DFT results

| formula | space group | case | method | result |
|---|---|---|---|---|
| calcium metavanadate (CaV2O6) | C2/m | hydrogen at an interstitial site, growth conditions most conducive to defect formation | r2SCAN with HSE06 band edges | defect formation energy at the valence band maximum (q = +1) -2.55 eV; defect formation energy at the valence band maximum (q = 0) 0.42 eV |
| InNbHf2 | P4/mmm | (001)-oriented surface, top layer In, then Hf | DFT-r2SCAN | electron work function 4.1 eV |